First-principles data

YBiO2Cl2 (P4/nmm) by r2SCAN+D4 => net moment 0.00 μB/atom
alpha-Na2S2 (P-62m) by r2SCAN => net moment 0.00 μB/atom
Rh2MnIn (Fm-3m) by r2SCAN => net moment 0.00 μB/atom
Pd2Si (P-62m) by r2SCAN => net moment 0.00 μB/atom
InGaAl2N4 (Pm) by HSE06 => net moment 0.00 μB/atom
LaIn3O6 (R-3) by r2SCAN => net moment 0.00 μB/atom
Ta3O7F (Cmmm) by r2SCAN+rVV10 => net moment 0.00 μB/atom
B20 PdAl by r2SCAN => net moment 0.00 μB/atom
Cs2TeI2Cl4 (P-1) by r2SCAN+rVV10 => net moment 0.00 μB/atom
Na9NS3 (Pm-3m) by r2SCAN => net moment 0.00 μB/atom
YInSb2O8 (P-31m) by HSE06 => net moment 0.00 μB/atom
BaSrBiTaO6 (P21) by r2SCAN => net moment 0.00 μB/atom
Rh2In9 (P21/c) by r2SCAN => net moment 0.00 μB/atom
RbIn2BrCl2 (Immm) by optB86b-vdW => net moment 0.00 μB/atom
Li2MgIrSi (R3m) by PBE => net moment 0.00 μB/atom
BaPtBr6 (F-43m) by r2SCAN+rVV10 => net moment 0.00 μB/atom